{"formula": "TaMo7", "sg": "No. 71", "xc": "EAM (force field)", "modulus of rigidity (Hill average) [GPa]": 115.9, "Hill-averaged Young's modulus [GPa]": 302.0, "isotropic Poisson ratio (VRH)": 0.303, "polycrystalline longitudinal elastic wave velocity vl [km/s]": 6.062, "transverse sound velocity vt of the polycrystalline aggregate [km/s]": 3.223, "ΘD (elastic) [K]": 426.7}
{"formula": "MgHgPb2As4", "sg": "No. 82", "xc": "DFT (r2SCAN)", "modulus of rigidity (Hill average) [GPa]": 20.32, "Hill-averaged Young's modulus [GPa]": 53.43, "elastic modulus C11 [GPa]": 64.09, "elastic modulus C12 [GPa]": 40.50, "elastic modulus C13 [GPa]": 39.41, "elastic modulus C33 [GPa]": 65.88}
{"formula": "AgTmSe2", "sg": "No. 166", "xc": "SevenNet-l3i5 (machine-learned potential)", "remark": "doubtful: it relaxed to a cell whose proportions differ from the given one's by over 8%", "modulus of rigidity (Hill average) [GPa]": 14.92, "Hill-averaged Young's modulus [GPa]": 41.18, "elastic modulus C11 [GPa]": 101.3, "elastic modulus C12 [GPa]": 46.69, "elastic modulus C13 [GPa]": 42.88, "elastic modulus C33 [GPa]": 64.03}
{"formula": "Fe2Co7Pt3", "sg": "No. 8", "xc": "SevenNet-0 (machine-learned potential)", "modulus of rigidity (Hill average) [GPa]": 57.45, "Hill-averaged Young's modulus [GPa]": 157.3, "isotropic Poisson ratio (VRH)": 0.369, "polycrystalline longitudinal elastic wave velocity vl [km/s]": 4.708, "transverse sound velocity vt of the polycrystalline aggregate [km/s]": 2.143, "ΘD (elastic) [K]": 311.8}
{"formula": "CaAgGa3", "sg": "I4mm", "xc": "PET-OMat-S (machine-learned potential)", "modulus of rigidity (Hill average) [GPa]": 18.33, "Hill-averaged Young's modulus [GPa]": 49.29, "elastic modulus C11 [GPa]": 61.30, "elastic modulus C12 [GPa]": 38.60, "elastic modulus C13 [GPa]": 51.78, "elastic modulus C33 [GPa]": 95.12}
{"formula": "FeNiCu2", "sg": "No. 119", "xc": "MACE-MPA-0 (machine-learned potential)", "modulus of rigidity (Hill average) [GPa]": 70.92, "Hill-averaged Young's modulus [GPa]": 186.7, "elastic modulus C11 [GPa]": 212.1, "elastic modulus C12 [GPa]": 134.3, "elastic modulus C13 [GPa]": 149.3, "elastic modulus C33 [GPa]": 239.5}
{"formula": "GeSn5N8", "sg": "No. 216", "xc": "DFT (PBEsol)", "modulus of rigidity (Hill average) [GPa]": 107.4, "Hill-averaged Young's modulus [GPa]": 269.4, "elastic modulus C11 [GPa]": 284.3, "elastic modulus C12 [GPa]": 131.4, "elastic modulus C44 [GPa]": 134.9}
{"formula": "SrAl2P2", "sg": "No. 194", "xc": "DFT (PBEsol)", "modulus of rigidity (Hill average) [GPa]": 44.28, "Hill-averaged Young's modulus [GPa]": 109.1, "elastic modulus C11 [GPa]": 130.7, "elastic modulus C12 [GPa]": 38.72, "elastic modulus C13 [GPa]": 35.64, "elastic modulus C33 [GPa]": 128.7}
{"formula": "In2Ga4Te3S3", "sg": "No. 8", "xc": "MACE-MPA-0+D3(BJ) (machine-learned potential)", "modulus of rigidity (Hill average) [GPa]": 14.87, "Hill-averaged Young's modulus [GPa]": 37.70, "isotropic Poisson ratio (VRH)": 0.268}
{"formula": "Zr3PtNiAgAl3", "sg": "No. 189", "xc": "MACE-MPA-0 (machine-learned potential)", "modulus of rigidity (Hill average) [GPa]": 42.11, "Hill-averaged Young's modulus [GPa]": 113.3, "highest phonon frequency at q = 0 for the cell used in the calculation [1/cm]": 324.0, "configurational energy (P-6 ordering taken as zero) [meV atom⁻¹]": 5.387, "isotropic Poisson ratio (VRH)": 0.345, "polycrystalline longitudinal elastic wave velocity vl [km/s]": 4.883}
{"formula": "RbMg3CdP3", "sg": "No. 25", "xc": "DFT (PBEsol)", "modulus of rigidity (Hill average) [GPa]": 16.21, "Hill-averaged Young's modulus [GPa]": 41.49, "isotropic Poisson ratio (VRH)": 0.280, "polycrystalline longitudinal elastic wave velocity vl [km/s]": 4.102, "transverse sound velocity vt of the polycrystalline aggregate [km/s]": 2.268}
{"formula": "PtAgNi2Al4", "sg": "No. 38", "xc": "MACE-MPA-0 (machine-learned potential)", "modulus of rigidity (Hill average) [GPa]": 43.03, "Hill-averaged Young's modulus [GPa]": 117.5, "isotropic Poisson ratio (VRH)": 0.366, "polycrystalline longitudinal elastic wave velocity vl [km/s]": 5.052, "transverse sound velocity vt of the polycrystalline aggregate [km/s]": 2.323, "ΘD (elastic) [K]": 325.3}
{"formula": "MgHgBeS3", "sg": "No. 156", "xc": "PET-MAD-S 1.6+D3(BJ) (machine-learned potential)", "modulus of rigidity (Hill average) [GPa]": 21.06, "Hill-averaged Young's modulus [GPa]": 57.04, "elastic modulus C11 [GPa]": 86.64, "elastic modulus C12 [GPa]": 47.78, "elastic modulus C13 [GPa]": 45.93, "elastic modulus C33 [GPa]": 150.6}
{"formula": "Ba3Ga3Si2SbO14", "sg": "No. 150", "xc": "MACE-MPA-0+D3(BJ) (machine-learned potential)", "modulus of rigidity (Hill average) [GPa]": 44.92, "Hill-averaged Young's modulus [GPa]": 116.6, "elastic modulus C11 [GPa]": 141.6, "elastic modulus C12 [GPa]": 64.21, "elastic modulus C13 [GPa]": 72.57, "elastic modulus C33 [GPa]": 170.1}
{"formula": "KLaSn2O6", "sg": "No. 123", "xc": "MACE-MPA-0 (machine-learned potential)", "modulus of rigidity (Hill average) [GPa]": 81.99, "Hill-averaged Young's modulus [GPa]": 207.5, "elastic modulus C11 [GPa]": 268.7, "elastic modulus C12 [GPa]": 74.11, "elastic modulus C13 [GPa]": 90.98, "elastic modulus C33 [GPa]": 279.8}
{"formula": "PbSnS3", "sg": "Cmcm", "xc": "DFT (LDA)", "modulus of rigidity (Hill average) [GPa]": 27.06, "Hill-averaged Young's modulus [GPa]": 70.53, "isotropic Poisson ratio (VRH)": 0.303, "polycrystalline longitudinal elastic wave velocity vl [km/s]": 3.917, "transverse sound velocity vt of the polycrystalline aggregate [km/s]": 2.082}
{"formula": "Ba3SiS", "sg": "No. 74", "xc": "DFT (PBEsol)", "modulus of rigidity (Hill average) [GPa]": 10.19, "Hill-averaged Young's modulus [GPa]": 27.39, "isotropic Poisson ratio (VRH)": 0.344, "polycrystalline longitudinal elastic wave velocity vl [km/s]": 3.251, "transverse sound velocity vt of the polycrystalline aggregate [km/s]": 1.585}
{"formula": "CaPdAl6", "sg": "P4/mmm", "xc": "PET-OMAD-S (machine-learned potential)", "modulus of rigidity (Hill average) [GPa]": 38.70, "Hill-averaged Young's modulus [GPa]": 98.64, "elastic modulus C11 [GPa]": 119.5, "elastic modulus C12 [GPa]": 36.14, "elastic modulus C13 [GPa]": 56.55, "elastic modulus C33 [GPa]": 121.7}
{"formula": "double perovskite Cs2NaTbCl6", "xc": "PET-OMat-S (machine-learned potential)", "modulus of rigidity (Hill average) [GPa]": 10.62, "Hill-averaged Young's modulus [GPa]": 26.72, "elastic modulus C11 [GPa]": 34.96, "elastic modulus C12 [GPa]": 10.09, "elastic modulus C44 [GPa]": 9.56, "isotropic Poisson ratio (VRH)": 0.258}
{"formula": "CdHg2S3", "sg": "Cc", "xc": "Stillinger-Weber (force field)", "modulus of rigidity (Hill average) [GPa]": 29.35, "Hill-averaged Young's modulus [GPa]": 76.67, "isotropic Poisson ratio (VRH)": 0.306, "polycrystalline longitudinal elastic wave velocity vl [km/s]": 3.947, "transverse sound velocity vt of the polycrystalline aggregate [km/s]": 2.087, "ΘD (elastic) [K]": 237.4}
{"formula": "AgCu3Al6", "sg": "P3m1", "xc": "SevenNet-0 (machine-learned potential)", "modulus of rigidity (Hill average) [GPa]": 11.36, "Hill-averaged Young's modulus [GPa]": 32.83, "elastic modulus C11 [GPa]": 126.1, "elastic modulus C12 [GPa]": 96.68, "elastic modulus C13 [GPa]": 78.84, "elastic modulus C33 [GPa]": 127.1}
{"formula": "Ti4NiAg", "sg": "No. 123", "xc": "EAM (force field)", "modulus of rigidity (Hill average) [GPa]": 34.24, "Hill-averaged Young's modulus [GPa]": 92.63, "elastic modulus C11 [GPa]": 141.5, "elastic modulus C12 [GPa]": 69.03, "elastic modulus C13 [GPa]": 99.66, "elastic modulus C33 [GPa]": 124.9}
{"formula": "NaInAsH", "sg": "P63mc", "xc": "DFT (LDA)", "modulus of rigidity (Hill average) [GPa]": 20.66, "Hill-averaged Young's modulus [GPa]": 51.00, "elastic modulus C11 [GPa]": 84.48, "elastic modulus C12 [GPa]": 28.86, "elastic modulus C13 [GPa]": 18.70}
{"formula": "ScMn2", "sg": "Fd-3m", "xc": "MACE-MPA-0 (machine-learned potential)", "modulus of rigidity (Hill average) [GPa]": 43.15, "Hill-averaged Young's modulus [GPa]": 117.7, "elastic modulus C11 [GPa]": 195.7, "elastic modulus C12 [GPa]": 118.5, "elastic modulus C44 [GPa]": 46.49, "isotropic Poisson ratio (VRH)": 0.364}
{"formula": "Ta2Pd", "sg": "I4/mcm", "xc": "EAM (force field)", "modulus of rigidity (Hill average) [GPa]": 60.24, "Hill-averaged Young's modulus [GPa]": 165.8, "elastic modulus C11 [GPa]": 303.4, "elastic modulus C12 [GPa]": 232.5, "elastic modulus C13 [GPa]": 173.3, "elastic modulus C33 [GPa]": 271.6}
{"formula": "TaFeAgO6", "sg": "P312", "xc": "MACE-MPA-0 (machine-learned potential)", "modulus of rigidity (Hill average) [GPa]": 14.53, "Hill-averaged Young's modulus [GPa]": 41.52, "elastic modulus C11 [GPa]": 172.0, "elastic modulus C12 [GPa]": 107.2, "elastic modulus C13 [GPa]": 61.57, "elastic modulus C33 [GPa]": 112.6}
{"formula": "BaTaO3", "sg": "No. 221", "xc": "PET-MAD-S 1.6 (machine-learned potential)", "modulus of rigidity (Hill average) [GPa]": 99.82, "Hill-averaged Young's modulus [GPa]": 252.0, "elastic modulus C11 [GPa]": 368.9, "elastic modulus C12 [GPa]": 80.50, "elastic modulus C44 [GPa]": 77.74, "isotropic Poisson ratio (VRH)": 0.262}
{"formula": "FeCoGa", "sg": "No. 156", "xc": "PET-OMat-S (machine-learned potential)", "modulus of rigidity (Hill average) [GPa]": 74.30, "Hill-averaged Young's modulus [GPa]": 193.7, "elastic modulus C11 [GPa]": 298.7, "elastic modulus C12 [GPa]": 110.4, "elastic modulus C13 [GPa]": 89.13, "elastic modulus C33 [GPa]": 305.4}
{"formula": "In3GaAl2Sb6", "sg": "Cm", "case": "Cm order with 67% unlike pairs", "xc": "PET-MAD-S 1.6 (machine-learned potential)", "modulus of rigidity (Hill average) [GPa]": 22.84, "Hill-averaged Young's modulus [GPa]": 58.67, "highest phonon frequency at q = 0 for the cell used in the calculation [1/cm]": 301.3, "configurational energy (Pm ordering taken as zero) [meV atom⁻¹]": 0.702, "isotropic Poisson ratio (VRH)": 0.285, "empirically predicted hardness HV [GPa]": 3.448}
{"formula": "HfCr3N2", "sg": "No. 99", "xc": "PET-OMat-S (machine-learned potential)", "modulus of rigidity (Hill average) [GPa]": 119.1, "Hill-averaged Young's modulus [GPa]": 301.6, "elastic modulus C11 [GPa]": 377.0, "elastic modulus C12 [GPa]": 177.1, "elastic modulus C13 [GPa]": 107.2, "elastic modulus C33 [GPa]": 399.8}
{"formula": "Ti2Ir3Ni2Al3", "sg": "No. 99", "xc": "PET-OMat-S (machine-learned potential)", "modulus of rigidity (Hill average) [GPa]": 81.73, "Hill-averaged Young's modulus [GPa]": 215.1, "elastic modulus C11 [GPa]": 306.0, "elastic modulus C12 [GPa]": 128.2, "elastic modulus C13 [GPa]": 155.7, "elastic modulus C33 [GPa]": 261.6}
{"formula": "VRh2Ga", "sg": "No. 139", "xc": "MACE-MPA-0 (machine-learned potential)", "modulus of rigidity (Hill average) [GPa]": 79.43, "Hill-averaged Young's modulus [GPa]": 210.2, "elastic modulus C11 [GPa]": 264.6, "elastic modulus C12 [GPa]": 153.3, "elastic modulus C13 [GPa]": 167.7, "elastic modulus C33 [GPa]": 279.4}